First-principles data

| Compound | Symmetry | Functional | Result |
|---|---|---|---|
| Ti2TaZn | P4/mmm | r2SCAN meta-GGA | worst-axis resistivity scaling figure of merit ρ0 × λ 18.6 ×10⁻¹⁶ Ω m²; current spin polarization 14 % |
| C8H10Mn3N8O10 | P2_1/c, No. 14 | r²SCAN+rVV10 shifted to the HSE06 gap | direct absorption onset at α = 1 μm⁻¹ 3.00 eV; calculated blueshift of the absorption onset from the bandgap 0.05 eV; direct absorption onset at α = 10 μm⁻¹ 3.90 eV; α_dir(589 nm) 0.00 per μm; ideal solar cell efficiency for a 0.5 μm thick absorber with direct absorption only 2.4 % |
| Al5CoTi | P4/mmm, No. 123 | r2SCAN meta-GGA | shear modulus 85.4 GPa; elastic modulus (E) 208 GPa; Poisson's ratio σ 0.22; crystal density 3.81 g cm⁻³; B 124 GPa; elastic anisotropy (universal index) 0.07 |
| SrCaIn4O8 | R3m | r2SCAN meta-GGA | electron density-of-states effective mass 0.23 m0; effective density of states for electrons at room temperature 2.9e+18 per cm³; E_CB2 − E_CB1 4.00 eV; hole effective mass mp* 8.0 m0; hole DOS effective mass 17 m0; 300 K effective density of valence-band states NV 1.8e+21 per cm³ |
| C15H10N4 | P-1, No. 2 | r²SCAN+rVV10 | volume 10.7 Å³ per atom |
| In15Mg4Sr | P4/mmm, No. 123 | r2SCAN meta-GGA | worst-axis resistivity scaling figure of merit ρ0 × λ 16.1 ×10⁻¹⁶ Ω m² |
| Pd4SrY | F-43m, No. 216 | r2SCAN meta-GGA | average volume of strontium atoms by Bader partitioning 17.1 Å³; average volume of yttrium atoms by Bader partitioning 16.4 Å³; average volume of palladium atoms by Bader partitioning 20.7 Å³ |
| Gd5Mg3 | P4/mmm | r2SCAN meta-GGA | total magnetic moment per atom 5.03 Bohr magnetons per atom |